Calculated properties

Q: What does HSE06 give for the lithium lutetium tungsten oxide LiLuW$_{2}$O$_{8}$ (space group P2/c, No. 13)?
A: The E$_{f}$ is -2.55 eV per atom.